At the HSE06 level, a Zr(Zn) center in ZnTe (zinc telluride) shows a shortest Zr–Zn separation, defect charge -1 of 2.82 angstrom and a Zr off-site displacement, q = -1 of 2.57 angstrom.